Calculations on an isolated Ag adatom at the A-type step (square microfacet) of Rh(111) with transition-state theory on r2SCAN+rVV10 with PBEsol's prefactor (remark: this method missed its lab check on barriers; the slab's magnetism may be an artefact) yield an intralayer hop rate per path on the terrace, 25 °C of 4.2e+10 s⁻¹.
With transition-state theory on RPBE with r2SCAN+rVV10's prefactor, we obtain for a lone Rh adatom on stepped Au(111) at the B step (triangular microfacet) (remark: the same calculation in r2SCAN+rVV10 missed its lab check on barriers; the adatom is metastable, as it's lower once it enters or rearranges the surface; functionals disagree on its spin) an intralayer hop rate per path on the terrace, 25 °C of 4e+09 s⁻¹, an intralayer hop rate per path on the terrace, 100 °C of 1.4e+10 s⁻¹ and an intralayer hop rate per path on the terrace, 250 °C of 5.8e+10 s⁻¹.